[RPBE//rev-vdW-DF2] O adatom on Ru(0001) already carrying 3.9 CO species/nm², 1.02 nm² cell (remark: the same calculation in rev-vdW-DF2 missed its lab check on clean surfaces): ΔE_form (ref. H2O(g) and H2(g)) = 0.00 eV, change in E_ads with respect to the pristine surface (positive = less strongly bound) = 0.19 eV
[rev-vdW-DF2] substitutional Ti on one Si site 1.5 Å below the Si-terminated IrSi(011) surface, axes b < a < c (remark: a whole plane shifted sideways, so it may depend on the slab's size): height of Ti relative to the top atomic plane of the clean surface = -1.67 angstrom, Δr(Ti) relative to the lattice site = 0.44 angstrom, nearest Ti–Ir separation = 2.49 angstrom, nearest Ti–Si separation = 2.70 angstrom, Ti Bader charge = 1.41 e, maximum atomic displacement d_max in the host = 0.44 angstrom
[r2SCAN+rVV10] short-circuited Ru(0001)/ZrO2(111)/Ru(0001) capacitor with a polar Pca2_1 film, 6 cation planes thick, hcp Ru strained to fit the film, abrupt single-domain model, polarization counted from cubic fluorite, polarized from bottom to top, with one O vacancy in the outermost layer at the top interface, one per 46 Å², neutral cell, planes counted from the interface that the polarization points away from (remark: not checked against measurements): layer-averaged cation Bader charge (cation layer 1) = 2.58 e, layer-averaged cation Bader charge (cation layer 2) = 2.68 e, layer-averaged cation Bader charge (cation layer 3) = 2.68 e, layer-averaged cation Bader charge (cation layer 4) = 2.68 e, layer-averaged cation Bader charge (cation layer 5) = 2.68 e, layer-averaged cation Bader charge (cation layer 6) = 2.43 e
[rev-vdW-DF2] (CH3)3CN/t-MoSi2(112), Si-terminated surface, 1.65 nm² cell (remark: not checked against measurements; the surface itself rearranges; at best metastable in rev-vdW-DF2; a forced packing, past saturation): mean formation energy per adsorbate at 4.8 per nm², referenced to CH4(g), NH3(g) and H2(g) = 3.10 eV
[r²SCAN] amorphous InGaZnO4 (cooled at 270 K/ps), In atom (bonded to 6 O at 2.07 to 2.45 Å), defect-free, quenched sample 1 (remark: such values missed their lab check, which had only other elements; a learned potential made the glass; the sign means little, as η is near 1): C_Q(¹¹⁵In) = -188 MHz, EFG asymmetry parameter η = 0.94
[PBE0-D3(BJ)/SMD//B3LYP-D4] F⁻-induced Ge–O bond scission of Ge(OH)3-OH in water, 3 further explicit waters, etchant at 1 mol/L, an alternative to the lowest path found, associative path (remark: this method missed its lab check): ΔG‡ at 25 °C (maximum rise in G from the reactants or any prior minimum) = 66.4 kJ mol⁻¹
[ωB97M-V/SMD//B3LYP-D4] second transition state for cleavage of the Ge–Sn bond in the GeSn cluster model GeH2(OH)-SnH3 by OH⁻ in water, 3 further explicit waters, etchant at 1 mol/L, direct path with no adduct; at this point: H transfer: intrinsic atomic orbital partial charge on the central germanium atom = 1.13 e, partial charge on the leaving tin from intrinsic atomic orbital analysis = 0.26 e
[scalar-relativistic r2SCAN] an isolated pair of neutral N and Nb atoms, lowest electronic state found, the interaction energy over the bare nuclei's repulsion (remark: not checked against measurements): screening function φ(0.15 Å) = 0.344, screening function φ(0.2 Å) = 0.269, screening function φ(0.25 Å) = 0.216, screening function φ(0.3 Å) = 0.170, screening function φ(0.35 Å) = 0.135, screening function φ(0.4 Å) = 0.109
[ωB97M-V//r2SCAN+rVV10] bulk MgCl2 [R-3m], etch reaction MgCl2(s) + H2O(g) → MgCl(OH)(g) + HCl(g) (remark: only r2SCAN+rVV10 has a lab check's verdict): overall reaction energy per atom removed = 3.54 eV
[r²SCAN] W substituting for Al at the (101)[010] symmetric tilt grain boundary in θ-CuAl2, substituting for Al 1.4 Å from the boundary plane, one solute atom per 0.92 nm² (remark: not checked against measurements; a lower structure of the clean boundary exists): segregation energy from substitutional solution in the CuAl2 bulk (negative when the solute is bound) = -0.19 eV
[ωB97M-V//ωB97X-D3(BJ)] gaseous RuO2H, name: hydridodioxoruthenium: multiplicity of the electronic ground state = 2
[LDA] polar orthorhombic (Pca21) HfO2, (011) film at -2% biaxial strain, single domain, axis 1 the long one and 3 along the polarization as counted from fluorite (remark: not checked against measurements): elastic stiffness C11 = 481 GPa, elastic stiffness C22 = 452 GPa, elastic stiffness C33 = 416 GPa, elastic stiffness C23 = 157 GPa, elastic stiffness C13 = 160 GPa, elastic stiffness C12 = 205 GPa
[PBEsol on HSE06 geometries] zircon-type hafnium silicate, H at an interstitial site adjacent to N on the O site, charge +1, spin 1/2, about C1 symmetry, nucleus: O with 1 Si at 1.61 Å and 2 Hf at 2.18 to 2.26 Å, 2.54 Å from the atom with the most spin (remark: this charge is never the stable one): isotropic ¹⁷O HFCC = -4.91 MHz, axial component of the ¹⁷O hyperfine tensor, (A∥ − A_iso)/2 = -8.71 MHz, C_Q(¹⁷O) = 3.21 MHz, integrated spin magnetization in the atom's Voronoi volume = 0.052 electrons
[detailed balance with unit sticking on rev-vdW-DF2] NbI4 adsorbed on Si-terminated NbSi2(10-12) (remark: this method missed its lab check on binding energies; the surface itself rearranges): lg(k_des/s⁻¹) at T = 200 °C = -25.1, lg(k_des/s⁻¹) at T = 300 °C = -17.5, lg(k_des/s⁻¹) at T = 400 °C = -12.2
[binary-encounter-Bethe (BEB) theory on Hartree-Fock orbitals with an ωB97M-V threshold] gaseous PHBr2, name: dibromophosphine (remark: not checked against measurements): maximum of the total ionization cross section σ_ion(E) for electron collisions = 11.6 Å², peak position of the electron-impact ionization cross section = 62 eV
[PBEsol] Mo (molybdenum) [Im-3m, #229], Zr substituting for Mo at a ⟨100⟩ edge dislocation, Burgers vector ⟨100⟩, line along ⟨011⟩, glide plane (011), one defect per 8.9 Å of line: nearest-neighbor distance of Zr at the dislocation core = 2.58 angstrom, q_Löwdin(Zr) at the dislocation core = 0.10 e, distance of the lowest-energy site from the dislocation core centre = 1.2 angstrom, percentage excess in Voronoi volume at its preferred site in the pristine core = 23.7 %
[r2SCAN+rVV10//rev-vdW-DF2] P adlayer on PtSi(011) with Si termination, indexed with b < a < c, 1.58 nm² cell (remark: not checked against measurements; the surface itself rearranges): integral formation energy per adsorbate at 12.7 nm⁻², PH3(g)/H2(g) references = -0.37 eV, integral formation energy per adsorbate at 15.2 nm⁻², PH3(g)/H2(g) references = -0.25 eV
[r²SCAN] aluminum interstitial in amorphous Ni50Ta50, relaxed from the largest voids, mean over sites (remark: this method missed its lab check; a learned potential made the glass; single hops understate the barrier to diffusion): minimum single-hop barrier = 1.13 eV
[r2SCAN on HSE06 geometries] beta-silicon nitride [P63/m, #176], C on the Si site, charge -1, spin 1/2, about C1 symmetry, nucleus: Si with 4 N at 1.72 to 1.74 Å, 2.52 Å from the atom with the most spin (remark: this charge is never the stable one; the isotropic part lacks core polarization): ²⁹Si isotropic hf coupling (A_xx + A_yy + A_zz)/3 = -66.9 MHz, axial component b of the ²⁹Si hyperfine tensor (A∥ = a + 2b) = -3.61 MHz
[ωB97M-V//ωB97X-D3(BJ)] reactant complex for gas-phase oxidative addition of N2H4 to RhCl(PF3)2 to give Rh(NH2)2Cl(PF3)2, singlet (remark: not checked against measurements): ΔH(298 K) relative to separated reactants = -158.2 kJ mol⁻¹
[r2SCAN+rVV10//rev-vdW-DF2] HCl on Co/Si-terminated CoSi(100) with 8.5 preadsorbed Cl atoms/nm², 1.17 nm² cell (remark: the same calculation in rev-vdW-DF2 missed its lab check on clean surfaces; the surface itself rearranges; the slab's lower magnetic state isn't used): E_ad (negative = bound) = -0.23 eV
[PBE0-D3(BJ)//ωB97X-D3(BJ)] the gas-phase protolysis MoCl5 + HN(CH3)2 → Mo(N(CH3)2)Cl4 + HCl (remark: the same calculation in ωB97M-V missed its lab check on transition metals' reaction enthalpies): heat of reaction ΔH at 298 K = -38.4 kJ mol⁻¹
[r2SCAN+rVV10] H-passivated Si(001)-2×1, band of the bend of SiH bonded to B and two Si (mixed with the rock of BH2 bonded to two Si; the higher in wavenumber of 2 such; one mode per cell) at the reacting site after the step BH3(g) + H* → BH2* + H2(g) (at a surface Si atom), 2.4 nm² cell (remark: the product may have lower forms): relative contribution of the named vibration to the band = 73 %
[HSE06 on r2SCAN+rVV10 geometries] cobalt-doped HfO2 in the polar Pca2_1 phase, Co on 9.38% of cation sites with compensating V_O on 4.69% of O sites, stress-free, one quasi-random Hf29Co3O61 cell, uniform polarization reversal through the tetragonal structure: calculated bandgap energy (at the transition state) = 3.77 eV
[r2SCAN+rVV10] short-circuited Pt(001)/PbTiO3(001)/Pt(001) capacitor with a tetragonal P4mm film, 17 cation planes thick, ending in PbO, at -2% biaxial strain, fcc Pt strained to fit the film, abrupt single-domain model, planes counted from the interface that the polarization points away from (remark: not checked against measurements): out-of-plane polar shift between the cation and anion sublattices at cation layer 1 = 0.53 angstrom, out-of-plane polar shift between the cation and anion sublattices at cation layer 2 = 0.42 angstrom, out-of-plane polar shift between the cation and anion sublattices at cation layer 3 = 0.59 angstrom, out-of-plane polar shift between the cation and anion sublattices at cation layer 4 = 0.43 angstrom, out-of-plane polar shift between the cation and anion sublattices at cation layer 5 = 0.60 angstrom, out-of-plane polar shift between the cation and anion sublattices at cation layer 6 = 0.43 angstrom
[LDA] Ca-Ti co-doped h-BN-like AlN (4.17% Ca, 4.17% Ti of cation sites), constrained to be planar, stress-free, one quasi-random Al44Ca2Ti2N48 cell (remark: not checked against measurements): lattice constant a = 3.312 angstrom, c-axis length = 4.138 angstrom
[r2SCAN+rVV10] tungsten (110) surface, bare before adsorption, with 10.6 × 10¹⁴ O atoms/cm² adsorbed, removal of one surface atom as WO3(g), 0.85 nm² cell (remark: not checked against measurements; an upper bound): minimum removal energy over the sites sampled, any ligands coming from the surface = 11.43 eV
[r2SCAN + dilute-defect thermodynamics] RuAl [Pm-3m], interstitial Al, Al-Al dumbbell on Al's site, oriented about ⟨110⟩ (remark: not checked against measurements; uses lower magnetic states in which it wasn't relaxed): apparent defect formation energy at 300 °C, stoichiometric composition = 5.52 eV, E_f^eff (300 °C, 0.2 at.% excess Al) = 5.04 eV, E_f^eff (300 °C, 0.2 at.% excess Ru) = 6.00 eV
[transition-state theory on rev-vdW-DF2//r2SCAN+rVV10] SiOCH model surface of methylated a-SiO2 (2.8 Si-CH3/nm², 1.4 OH/nm²), reaction [C4H9O3P]H* + Ru(EtCp)(dmpd) → [C4H9O3P]Ru(EtCp)* + Hdmpd (Ru(EtCp)(dmpd) = (2,4-dimethylpentadienyl)(ethylcyclopentadienyl)ruthenium) at a full inhibitor layer of butylphosphonic acid (bound by BuPO3H2 + OH* → PC4H10O3* + H2O; 0.7 per nm²), 1.45 nm² cell, gas at 10 Pa (remark: not checked against measurements; from a constrained structure, not a true saddle; one patch of a glass that a learned potential made; the slab may have a lower form; the top may be a constrained point on the way into the layer; with estimated vibrations): Arrhenius activation energy at 250 °C, relative to the adsorbed state = 1.62 eV, base-10 logarithm of the unimolecular rate constant from the adsorbed state in s⁻¹ at 250 °C = -1.9, log10(k_rev/s⁻¹) at 250 °C = 4.1, log10 of the probability of reaction per gas-surface collision at 250 °C = -14.4
[r2SCAN+rVV10] slab of Ge(111) whose top-layer atoms are each capped with one H, etch step (*Ge)3GeH + H2O(g) → (*Ge)2GeH(OH) + *GeH (H2O breaking the Ge-Ge back bond), 1.25 nm² cell (remark: its k-points omit Γ, so the gap may be too wide): highest occupied orbital energy of the initial slab on the absolute vacuum scale = -4.69 eV, vacuum-referenced lowest unoccupied eigenvalue of the slab prior to the step = -3.21 eV
[r²SCAN] Al (aluminum) [Fm-3m, #225], in uniaxial strain normal to (111), lateral lattice held: stored elastic energy at 1.2% elongation = 1.1 meV/atom, stored elastic energy at 3% elongation = 6.4 meV/atom, stored elastic energy at 6% elongation = 23.3 meV/atom, stored elastic energy at 9% elongation = 47.8 meV/atom, stored elastic energy at 12% elongation = 78.0 meV/atom, stored elastic energy at 15% elongation = 112.0 meV/atom
[r²SCAN] WSi2 [I4/mmm], C11b structure, in compression along [100], other stresses relaxed (remark: past the first instability in r2SCAN): shortest interatomic distance d(Si–Si) at the highest stress for pairs that were neighbours before straining = 2.57 angstrom, largest separation of initially neighboring silicon atoms at the highest stress reached = 2.68 angstrom, shortest W–Si bond length at peak stress among bonds present in the unstrained crystal = 2.56 angstrom, largest separation of initially neighbouring tungsten and silicon atoms at the highest stress reached = 2.69 angstrom